First-principles data

NbWS3Se, neutral W vacancy in a sheet, 36-atom cell by PBE => z_max − z_min of the atomic positions 3.593 angstrom, mean outward displacement of first-shell atoms from the defect site 0.052 angstrom, largest displacement of a host atom 0.426 angstrom
Sb2Se2Te, neutral antisite Te on the Sb sublattice (next to 3 Se and 3 Te) in a sheet, 35-site supercell by LDA => z_max − z_min of the atomic positions 6.902 angstrom, mean outward displacement of first-shell atoms from the defect site -0.005 angstrom, largest displacement of a host atom 0.030 angstrom
NbS2, neutral S vacancy in a sheet, 36-atom cell by PBE => z_max − z_min of the atomic positions 3.365 angstrom, mean outward displacement of first-shell atoms from the defect site 0.446 angstrom, largest displacement of a host atom 0.461 angstrom
TaNbS2Se2, neutral Ta vacancy defect in a sheet, 36-site supercell by PBEsol => z_max − z_min of the atomic positions 3.397 angstrom, mean outward displacement of first-shell atoms from the defect site -0.050 angstrom, largest displacement of a host atom 0.121 angstrom
WSSe, neutral antisite S on the Se sublattice in a sheet, 36-site supercell by PBEsol => z_max − z_min of the atomic positions 3.296 angstrom, mean outward displacement of first-shell atoms from the defect site -0.005 angstrom, largest displacement of a host atom 0.046 angstrom
PbSiCTe, neutral Pb vacancy defect in a sheet, 36-site supercell by PBEsol => z_max − z_min of the atomic positions 4.247 angstrom, mean outward displacement of first-shell atoms from the defect site 0.319 angstrom, largest displacement of a host atom 0.329 angstrom
antimony telluride (Sb2Te3), Bi dopant on a Te site (6-fold site) in a sheet, in-plane strain ε_xx = ε_yy = -0.5%, 4.76% Bi by LDA => z_max − z_min of the atomic positions 7.372 angstrom, average distance from the dopant site to its 6 nearest neighbors 3.104 angstrom, relative change in area per atom 0.000 %
WSeTe, neutral antisite W on the Te sublattice in a sheet, 36-atom simulation cell, biaxially strained in-plane by +1.2% by PBEsol => z_max − z_min of the atomic positions 3.667 angstrom, mean outward displacement of first-shell atoms from the defect site 0.002 angstrom, largest displacement of a host atom 0.176 angstrom
tungsten ditelluride (WTe2), neutral W vacancy defect in a sheet, 36-site supercell by PBE => z_max − z_min of the atomic positions 3.731 angstrom, mean outward displacement of first-shell atoms from the defect site -0.123 angstrom, largest displacement of a host atom 0.164 angstrom
In3GaSe3S, Pb dopant on an In site (next to 1 In, 1 S and 2 Se) in a sheet, 8.33% Pb substitution by r2SCAN => z_max − z_min of the atomic positions 5.463 angstrom, average distance from the dopant site to its 4 nearest neighbors 2.850 angstrom, relative change in area per atom 1.417 %
Bi2Sb2SeTe5, neutral Te vacancy (site 3 of 5) in a sheet, 20-atom cell by PBEsol => z_max − z_min of the atomic positions 7.440 angstrom, mean outward displacement of first-shell atoms from the defect site -0.144 angstrom, largest displacement of a host atom 0.308 angstrom
PbGeS3, neutral Pb vacancy defect in a sheet, 20-site supercell by PBEsol => z_max − z_min of the atomic positions 7.302 angstrom, mean outward displacement of first-shell atoms from the defect site -0.024 angstrom, largest displacement of a host atom 0.996 angstrom
tungsten disulfide (WS2), neutral W vacancy defect in a sheet, 36-site supercell by PBEsol => z_max − z_min of the atomic positions 3.135 angstrom, mean outward displacement of first-shell atoms from the defect site 0.033 angstrom, largest displacement of a host atom 0.055 angstrom
Mo3S4Se2, neutral S vacancy defect (site 2 of 4) in a sheet, 27-site supercell by PBEsol => z_max − z_min of the atomic positions 3.491 angstrom, mean outward displacement of first-shell atoms from the defect site -0.015 angstrom, largest displacement of a host atom 0.068 angstrom
GeSb2Se4, neutral Se vacancy (site 4 of 4) in a sheet, 28-atom cell by rev-vdW-DF2 => z_max − z_min of the atomic positions 10.44 angstrom, mean outward displacement of first-shell atoms from the defect site -0.073 angstrom, largest displacement of a host atom 0.113 angstrom
tin monoxide (SnO), Sb dopant on a Sn site in a sheet, 5.56% Sb substitution by PBEsol => z_max − z_min of the atomic positions 2.434 angstrom, average distance from the dopant site to its 4 nearest neighbors 2.132 angstrom, relative change in area per atom -0.530 %